formula; case; theory; remark; result
amorphous Ga2O3 (a-Ga2O3); "Ga atom (neighbours O at 1.85, 1.87 and 1.87 Å; H at 1.60 Å; nearest metal Ga at 3.08 Å; 1.6 Å from the defect) at an O vacancy holding two H (charge 0; as two H on metals; the missing O was bonded to 3 Ga; nearest metals Ga at 1.7 Å, Ga at 2.1 Å, Ga at 2.9 Å, Ga at 3.2 Å and Ga at 3.5 Å)"; HSE06 on r2SCAN geometries; "such values missed their lab check; a learned potential made the glass; the sign means little, as η is near 1"; "⁷¹Ga C_Q 12.7 MHz; quadrupolar asymmetry 0.96"
In-Ga-Zn oxide (amorphous, 1:4:1 metal atomic ratio); Ga atom (bonded to 5 O at 1.84 to 2.03 Å), quenched, defect-free, sample ID 4; r2SCAN with semicore states; "such values missed their lab check; a learned potential made the glass"; ⁷¹Ga C_Q -9.4 MHz
non-crystalline Ga-Zn oxide of metal composition Ga:Zn = 5:1; "Ga atom (with a share of the trapped electrons; neighbours O at 1.89, 1.94 and 2.00 Å; nearest metal Ga at 2.41 Å; 2.54 Å from the defect) at interstitial H (charge -1; as a hydroxyl; nearest metals Zn at 2.5 Å, Ga at 2.5 Å, Ga at 2.6 Å, Ga at 2.6 Å and Ga at 2.8 Å)"; r2SCAN; "such values missed their lab check; a learned potential made the glass; metals trap two of the electrons"; "⁷¹Ga C_Q -29.3 MHz; quadrupolar asymmetry 0.41"
In-Ga-Zn oxide (amorphous, 2:3:1 metal atomic ratio); Ga atom (bonded to 5 O at 1.83 to 2.00 Å), quenched, defect-free, sample ID 6; r2SCAN with semicore states; "such values missed their lab check; a learned potential made the glass"; ⁷¹Ga C_Q -11.3 MHz
non-crystalline Ga-Zn oxide of metal composition Ga:Zn = 2:1; Ga atom (bonded to 4 O at 1.80 to 1.88 Å), quenched, defect-free, sample ID 3; r2SCAN with semicore states; "such values missed their lab check; a learned potential made the glass"; ⁷¹Ga C_Q -19.3 MHz